DFT results

[r²SCAN's bands fitted to HSE06's (with spin-orbit coupling)] I3TeTl (P1): band gap used in the calculation (HSE06 with spin-orbit coupling) = 1.76 eV
[r²SCAN's bands fitted to HSE06's (with spin-orbit coupling)] ZnInPS (R3m): band gap used in the calculation (HSE06 with spin-orbit coupling) = 1.72 eV
[r²SCAN's bands fitted to HSE06's (with spin-orbit coupling)] BaMg2P2 (P-3m1): band gap used in the calculation (HSE06 with spin-orbit coupling) = 1.77 eV
[r²SCAN's bands fitted to HSE06's (with spin-orbit coupling)] RbCaAs (P63/mmc), temperature: 900, bands: hse06, carriers: holes, doping: 19: band gap used in the calculation (HSE06 with spin-orbit coupling) = 1.37 eV
[r²SCAN's bands fitted to HSE06's (with spin-orbit coupling)] AlGa2Te3 (C2/m): band gap used in the calculation (HSE06 with spin-orbit coupling) = 2.03 eV
[r²SCAN's bands fitted to HSE06's (with spin-orbit coupling)] BeHgSe2 (I-42d): band gap used in the calculation (HSE06 with spin-orbit coupling) = 1.79 eV
[r²SCAN's bands fitted to HSE06's (with spin-orbit coupling)] LiGaS2 (Pna21): band gap used in the calculation (HSE06 with spin-orbit coupling) = 4.28 eV
[r²SCAN's bands fitted to HSE06's (with spin-orbit coupling)] MgSnAsP (I212121): band gap used in the calculation (HSE06 with spin-orbit coupling) = 1.65 eV
[r²SCAN's bands fitted to HSE06's (with spin-orbit coupling)] MgS2Zn (Pna21), temperature: 300, bands: hse06, carriers: holes, doping: 19: band gap used in the calculation (HSE06 with spin-orbit coupling) = 4.05 eV
[r²SCAN's bands fitted to HSE06's (with spin-orbit coupling)] In4(P2S6)3 (P21/c): band gap used in the calculation (HSE06 with spin-orbit coupling) = 2.54 eV
[r²SCAN's bands fitted to HSE06's (with spin-orbit coupling)] O3SiZr (R-3): band gap used in the calculation (HSE06 with spin-orbit coupling) = 2.36 eV
[r²SCAN's bands fitted to HSE06's (with spin-orbit coupling)] KGaSb4 (Pnma): band gap used in the calculation (HSE06 with spin-orbit coupling) = 0.75 eV
[r²SCAN's bands fitted to HSE06's (with spin-orbit coupling)] AlCu2InS3Se (P1): band gap used in the calculation (HSE06 with spin-orbit coupling) = 1.87 eV
[r²SCAN's bands fitted to HSE06's (with spin-orbit coupling)] Bi4In2Se9 (P-3c1): band gap used in the calculation (HSE06 with spin-orbit coupling) = 0.41 eV
[r²SCAN's bands fitted to HSE06's (with spin-orbit coupling)] Ca2P2Se6 (P21/c): band gap used in the calculation (HSE06 with spin-orbit coupling) = 3.12 eV
[r²SCAN's bands fitted to HSE06's (with spin-orbit coupling)] As4Ga2Sr3 (C2/c): band gap used in the calculation (HSE06 with spin-orbit coupling) = 1.31 eV
[r²SCAN's bands fitted to HSE06's (with spin-orbit coupling)] Ga4SiSb2Te (I-42m): band gap used in the calculation (HSE06 with spin-orbit coupling) = 0.89 eV
[r²SCAN's bands fitted to HSE06's (with spin-orbit coupling)] Pt3Se8Ta2 (Pbam): band gap used in the calculation (HSE06 with spin-orbit coupling) = 1.14 eV
[r²SCAN's bands fitted to HSE06's (with spin-orbit coupling)] AlCuHg2Te4 (I-4), temperature: 300, bands: hse06, carriers: electrons, doping: 19: band gap used in the calculation (HSE06 with spin-orbit coupling) = 0.80 eV
[r²SCAN's bands fitted to HSE06's (with spin-orbit coupling)] In2S8Zn5 (I-4m2): band gap used in the calculation (HSE06 with spin-orbit coupling) = 2.62 eV
[r²SCAN's bands fitted to HSE06's (with spin-orbit coupling)] CdCu2GeS2Te2 (C2), temperature: 600, bands: hse06, carriers: holes, doping: 19: band gap used in the calculation (HSE06 with spin-orbit coupling) = 1.02 eV
[r²SCAN's bands fitted to HSE06's (with spin-orbit coupling)] HgMg3Te4 (R3m), temperature: 300, bands: hse06, carriers: electrons, doping: 19: band gap used in the calculation (HSE06 with spin-orbit coupling) = 1.22 eV
[r²SCAN's bands fitted to HSE06's (with spin-orbit coupling)] Ba4ZrO6 (R-3c): band gap used in the calculation (HSE06 with spin-orbit coupling) = 4.58 eV
[r²SCAN's bands fitted to HSE06's (with spin-orbit coupling)] BeTe2Zn (I-42d), temperature: 900, bands: hse06, carriers: electrons, doping: 19: band gap used in the calculation (HSE06 with spin-orbit coupling) = 2.47 eV
[r²SCAN's bands fitted to HSE06's (with spin-orbit coupling)] AlGeTe3 (P-31m): band gap used in the calculation (HSE06 with spin-orbit coupling) = 1.39 eV
[r²SCAN's bands fitted to HSE06's (with spin-orbit coupling)] AgCd2GaS4 (Pmn21): band gap used in the calculation (HSE06 with spin-orbit coupling) = 2.22 eV
[r²SCAN's bands fitted to HSE06's (with spin-orbit coupling)] AgGaS4Zn2 (I-4), temperature: 600, bands: hse06, carriers: holes, doping: 19: band gap used in the calculation (HSE06 with spin-orbit coupling) = 2.48 eV
[r²SCAN's bands fitted to HSE06's (with spin-orbit coupling)] Ga4Sb2SeSn (I-42m): band gap used in the calculation (HSE06 with spin-orbit coupling) = 0.58 eV
[r²SCAN's bands fitted to HSE06's (with spin-orbit coupling)] silicon monotelluride (Cmc21): band gap used in the calculation (HSE06 with spin-orbit coupling) = 0.91 eV
[r²SCAN's bands fitted to HSE06's (with spin-orbit coupling)] Ag2Cl6Sn (R-3): band gap used in the calculation (HSE06 with spin-orbit coupling) = 3.42 eV
[r²SCAN's bands fitted to HSE06's (with spin-orbit coupling)] chalcopyrite MgSnAs2 (I-42d): band gap used in the calculation (HSE06 with spin-orbit coupling) = 1.43 eV
[r²SCAN's bands fitted to HSE06's (with spin-orbit coupling)] Cu2BeGeS4 (I-42m): band gap used in the calculation (HSE06 with spin-orbit coupling) = 1.64 eV